compound & theory & remark & result \\
\hline
O atom loss from gas-phase SeOF$_4$⁻ to give SeF$_4$⁻ & ωB97M-V//ωB97X-D3(BJ) & not checked against measurements; unsure, as CCSD(T) disagrees & 0 K dissociation energy 3.26 eV \\
the reaction CH2C(C)NCHC* → CHC(C)NCHC* + H* on Ni(111) & RPBE//rev-vdW-DF2 & - & activation energy from the adsorbed reactant 0.75 eV \\